The neutral point defect V_Na (14-fold site) in NaPt3B (#191) (30 atoms per supercell) was studied in AM05, where its near-Fermi-level density of states (DOS, window half-width ≈ 0.4 eV) equals 0.301 states/eV per atom.
Al2TaNbO8 (#3) was studied in MACE-MPA-0 (machine-learned potential), where its cell volume per atom equals 10 A^3/atom.
Within r2SCAN, TiAu2 (#139) is found to have a near-Fermi-level density of states (DOS, window half-width ≈ 0.2 eV) of 0.453 states/eV per atom, a mean magnitude of the group velocity on the Fermi surface of 3.181 10⁵ m/s, a spin polarization near E_F of 45.55 % and a largest on-site spin moment of 0.431 Bohr magnetons.
The point defect Se_Br in RbPb2PBr2 (#187) (25% Se substitution) was studied in r2SCAN, where its calculated largest E_g near the Fermi energy equals 0.383 eV and its calculated E_gap (HOMO-LUMO) equals 0.000 eV.
Lu4ScGaAl2O12 (R3) was studied in PBEsol, where its direction-averaged hole mass m_h (harmonic mean) equals 1.819 m_e, its VRH shear modulus G equals 80.39 GPa, its Young's modulus E in the Hill approximation equals 210.3 GPa, its single-crystal elastic constant C11 equals 324.0 GPa, its single-crystal elastic constant C12 equals 155.3 GPa and its single-crystal elastic constant C13 equals 119.4 GPa.
The (110) surface of L10 PdAu (P4/mmm) (8.0 Å film) was studied in PBEsol (remark: doubtful), where its near-Fermi-level density of states (DOS, window half-width ≈ 0.2 eV) equals 0.976 states/eV per atom.
A neutral Mg vacancy (next to 4 Te) in Mg3SeTe2 (I-4m2) (30-atom cell) was studied in r2SCAN, where its mean outward relaxation of the nearest neighbours around the defect equals -0.248 angstrom and its max. displacement of host atoms equals 0.304 angstrom.
NbW3S4Se4 (#156) was studied in PBE+D3(BJ), where its lattice parameter a equals 3.250 angstrom and its unit cell dimension c equals 24.76 angstrom.
Within HSE06@PBE, zincblende ZnS(110) (#216) (slab thickness = 3.8 Å) is found to have a calculated energy gap of 4.0 eV. In the lab, bulk ZnS (zincblende, F-43m) shows a band gap of 3.68 eV (300 K).
A slab model of the (10-10) surface of Nb2C (thickness ≈ 8 Å) was studied in LDA, where its calculated energy gap equals 0.0 eV.
Within SevenNet-l3i5 (machine-learned potential), Ru2PAs (Pmc21) is found to have a VRH shear modulus G of 41.29 GPa and a Young's modulus E in the Hill approximation of 113.0 GPa.
InGaAsSb(11-20) (#156) (slab thickness = 4.4 Å) was studied in PBE+D4, where its ionisation energy equals 5.2 eV.
LiAg2Cd(110) (#225) (slab thickness = 9.4 Å) was studied in r2SCAN+D3(BJ), where its workfunction equals 4.0 eV.
Within r2SCANh, ordered ZnS0.25Se0.75(11-20) (#160) (slab thickness = 9.8 Å) is found to have a calculated energy gap of 3.1 eV.
Si7Sb (Amm2) (middle pair) was studied in MACE-MPA-0 (machine-learned potential), where its pair interaction energy E_int (negative values indicate attraction) equals 0.118 eV.
Within r2SCAN+D3(BJ)-ATM, CdBiO2Br (P21/m) is found to have a cell volume per atom of 20 A^3/atom.
ordered InAs0.5Sb0.5 (#156) was studied in PBE, where its lattice parameter a equals 4.525 angstrom, its unit cell dimension c equals 7.450 angstrom, its volumetric mass density equals 5.358 g/cm³, its mean nearest-neighbour distance equals 2.734 angstrom and its avg. distance from In to its 4 NNs equals 2.780 angstrom.
Within LDA, the neutral point defect V_Br in α-HfNBr (24 atoms per supercell) is found to have a total spin magnetic moment of the cell of 0.996 Bohr magnetons and a largest on-site spin moment of 0.055 Bohr magnetons.
ZrNbCN (#123) ((001) biaxial strain ε_∥ = +3.6%, ordered-cell indexing) was studied in PBEsol, where its lattice parameter a equals 3.290 angstrom and its unit cell dimension c equals 4.476 angstrom.
Within PET-OMat-S (machine-learned potential), PdNi2 (#15) (remark: without LO-TO splitting) is found to have a top zone-centre optical mode of 264 cm^-1.
Within PBE, the point defect Ti_Ga in InGaS3 (#8) (25% Ti substitution) is found to have a total spin magnetic moment of the cell of 0.969 Bohr magnetons and a largest on-site spin moment of 0.605 Bohr magnetons.
The neutral point defect V_Ir in Li2IrIn (#216) (32-atom host supercell, chemical potentials taken from the elemental phases) was studied in LAK (remark: doubtful: it includes the strain energy of another functional's geometry), where its E_f equals 0.5 eV.
Within LDA, Hg2ZnS2Se(11-20) (#156) (slab thickness = 8.3 Å) is found to have an ionisation energy of 5.9 eV.
Within HSE06@PBE, akimotoite (MgSiO3) is found to have a calculated minimum direct band gap of 8.468 eV. As measured, MgSiO3 (enstatite, Pbca) has a band gap of 8.8 eV (300 K, normal-incidence specular reflectance).